First-principles data

1. α-cristobalite SiO2(101) with 4.9 single silanols per nm², reaction O-SiCl3* + OH → O-SiCl2(OH)* + Cl (ligand's substitution by a radical; following O-H* + SiCl4 → O-SiCl3* + HCl; the grafted Si is bonded to one O of the surface), 1.63 nm² cell: HSE06-D3(BJ)//r2SCAN+rVV10 with a CCSD(T) cluster correction (remark: not checked against measurements; a barrierless path may exist; a lower path may exist) forward barrier from the adsorbed state 0.20 eV, barrier height measured from the separated reactants 0.17 eV, ΔE‡_rev (adsorbed products → TS) 1.50 eV, overall ΔE‡ including the desorption step (greatest rise from any state to any that follows it) 0.28 eV